Computed values

Q: What does r²SCAN give for an O atom (bonded to 1 In, 1 Ga and 2 Zn; 2.70 Å from the defect) at an O vacancy holding one H (charge +1; as H on metal; the missing O was bonded to 1 In and 2 Zn; nearest metals Zn at 2.0 Å, In at 2.1 Å, Zn at 2.3 Å, Ga at 2.8 Å and Ga at 3.0 Å) in amorphous InGaZnO4 (a-InGaZnO4) (remark: such values missed their lab check; a learned potential made the glass)?
A: The oxygen-17 quadrupolar coupling C_Q is -2.91 MHz and the electric-field-gradient (EFG) asymmetry η is 0.50.